rock-salt magnesium monoxide, defect pair of a Na atom occupying a Mg lattice site and interstitial H, charge -1, spin 1/2, about C3v symmetry, nucleus: Na with 1 H at 1.84 Å and 6 O at 2.18 to 2.30 Å, part of the defect, 1.84 Å from the atom with the most spin by DD-PBE0 on HSE06 geometries (remark: this charge is never the stable one; the isotropic part lacks core polarization) → isotropic ²³Na hyperfine coupling a 2.69 MHz, axial ²³Na hyperfine coupling b (A∥ = a + 2b) 4.84 MHz